When a capacitor stack at 0 V (film: wurtzite ZnO (0001), both electrodes: Re (0001)) (8 cation planes thick, hcp Re strained to fit the film, single domain, at the interface that the polarization points toward) is calculated with r²SCAN+rVV10 (remark: not checked against measurements; an interface reacted), the interplanar distance from the film's interfacial cation layer to the nearest electrode plane is 2.47 angstrom, the intralayer buckling of the electrode's 1st layer is 0.06 angstrom, the Bader charge summed over the near half of the electrode, per interface area is -0.84 e/nm², the average Bader charge per O atom in the film's outermost O layer is -1.24 e and the greatest out-of-plane protrusion of the film's O atoms past its interfacial cation layer is -0.70 angstrom.

When an ordered monolayer of the thiol C6H5F9S (R-SH → RS* + H*, R = 1H,1H,2H,2H-perfluorohexyl, H* on a surface anion) on bare rutile TiO2(110) is calculated with r²SCAN+rVV10 on rev-vdW-DF2 geometries (remark: not checked against measurements; sensitive to the slab's thickness; a small difference, which magnifies errors), the energy change per molecule added on taking the packing density from 2.09 to 2.61 per nm² (negative if energy is released) is -0.9 eV.

When migration of the Mn interstitial in niobium disilicide (NbSi₂) (P6₂22, no. 180) is calculated with r²SCAN, the QTAIM (Bader) net atomic charge of Mn at the saddle point is -0.32 e, the transition-state manganese magnetic moment is 1.92 μ_B, the V_rel (saddle point) is 16.5 Å³, the shortest Mn–Si separation in the transition-state geometry is 2.11 angstrom and the shortest Mn–Nb separation in the transition-state geometry is 2.42 angstrom.

We ran r²SCAN on B on C's site next to interstitial H in C (Fd-3m) (net spin 0 μB at charge 0 and 1 μB at charge -1) (remark: the pair isn't bound at some charges; such values missed their lab check) and found that its lattice relaxation energy in charge state 0, starting from the relaxed structure of charge state -1 is 1.44 eV.